Calculated properties

When a (001) film of Ti4CSb2 (about 14 Å thick (on the ordered crystal's own axes)) is calculated with GGA-PBEsol, the lattice parameter along the a axis is 4.106 Å, the average distance from each atom to its closest neighbor is 2.281 Å and the thickness d from the bottommost to the topmost atom is 11.38 Å.
We ran PET-OMat-S+D3(BJ) (machine-learned potential) on GaAuTe3 (P-1) (remark: without LO-TO splitting) and found that its highest-frequency Γ mode without LO–TO splitting is 228 cm^-1.
When the (110) surface plane of SrO2 (Immm) (slab thickness = 9.1 Å) is calculated with HSE, the EA is 0.8 eV.
We ran r²SCAN on substitutional Se on the O site (site 2 of 4) in carlfriesite (CaTe3O8) (on 1 of 16 sublattice sites) and found that its energy of substitution is 3.4 eV.